Ta on Mo's site in Mo2N (I41/amd) was studied in PBEsol on r²SCAN geometries (remark: not checked against measurements; the host's order may not be its lowest; the perfect host can distort, which makes this less sure), where its solution energy of Ta relative to bulk Ta and bulk Mo equals -1.05 eV.